We ran r2SCAN meta-GGA on Ga9Pd2Sc3 in Immm, no. 71 and found that its bandwidth of hyperbolic dispersion is 0.00 eV and its average interband ε₂ between 800 and 2500 nm is 38. When AlMg in I41/a, no. 88 is calculated with r2SCAN meta-GGA, the bandwidth of hyperbolic dispersion is 0.00 eV and the average interband ε₂ between 800 and 2500 nm is 61. When Ni2ScAs2 in P4/nmm, no. 129 is calculated with r2SCAN meta-GGA, the bandwidth of hyperbolic dispersion is 0.00 eV and the average interband ε₂ between 800 and 2500 nm is 34. We ran r2SCAN meta-GGA on Sn7Ni2Y3 in Cmmm, no. 65 and found that its bandwidth of hyperbolic dispersion is 0.00 eV and its average interband ε₂ between 800 and 2500 nm is 47.